* 4H-SiC (space group P63mc), B on C's site next to Mg on Si's site, on the quasi-cubic site of C and the quasi-cubic site of Si, net spin 1 μB at charge -2 and 0 μB at charge -3: HISS (remark: the pair isn't bound at some charges; such values missed their lab check) FWHM at 0 K of the luminescence from hole capture by a centre of charge -3 0.43 eV
* silicon-I, substitutional Se neighboring substitutional Sn, net magnetization 0 μB (q = +2), 1 μB (q = +1): DD-r2SCAN (remark: such values missed their lab check) emission bandwidth at 0 K for electron capture by a center of charge +2 0.06 eV, FWHM at 0 K of the luminescence from hole capture by a centre of charge +1 0.07 eV
* ordered Hf0.5Zr0.5O2 (space group Pc), Hf-site W neighboring H in an interstitial position, net magnetization 1 μB (q = +2), 2 μB (q = +1), metastable geometry for q = +2: DFT (r2SCAN) (remark: the pair isn't bound at some charges; such values missed their lab check) emission bandwidth at 0 K for electron capture by a center of charge +2 0.52 eV